Computed values

| Compound | Case | Functional | Remark | Result |
|---|---|---|---|---|
| gas-phase ligand exchange Mo((CH3)3CN)2Cl2 + BH3 → MoH((CH3)3CN)2Cl + BH2Cl | - | ωB97X-D3(BJ) | - | ΔSr(T = 298 K, P = 1 bar) 22.9 J/(mol K); change in zero-point energy on reaction 2.2 kJ mol⁻¹ |
| a-InGaZnO4 at a low density of 5.24 g/cm³ | O atom (bonded to 1 In and 2 Ga; 2.87 Å from the defect) at an O vacancy (charge 0; the missing O was bonded to 2 Ga and 1 Zn; nearest metals Ga at 1.3 Å, Ga at 1.5 Å, Zn at 3.1 Å, Ga at 3.9 Å and In at 3.9 Å) | HSE06 on r2SCAN geometries | such values missed their lab check; a learned potential made the glass | C_Q(¹⁷O) 5.34 MHz |
| acid dissociation [Ba(H3SiO4)(H2O)8]⁺ ⇌ [Ba(H2SiO4)(H2O)8] + H⁺ in water | ligand, in any protonation state: silicate | r2SCAN-D4/SMD//B3LYP-D4 with no outer waters and a literature proton hydration energy | the same calculation in ωB97M-V/SMD missed its lab check; the method's mean absolute error on like measurements is 4.0 log units | negative base-10 logarithm of the acid dissociation constant at 25 °C 15.4 |
| near-interface trivalent silicon (two Si back bonds, one O back bond), HfSiO4 on Si(001) | 0.7 Å into the Si from interface 1, the upper (001) face of Si against HfSiO4, total charge 0, reaction: Si• + H2O → Si-OH + H | HSE06 + transition-state theory with a kT/h prefactor | one path at one site in one model; the released atom ends up bonded, not free; more than one step, with one saddle converged; not checked against measurements | log10 kr (s⁻¹, ZPE-corrected, T = 125 °C) 1.7; log10 kr (s⁻¹, ZPE-corrected, T = 400 °C) 6.5 |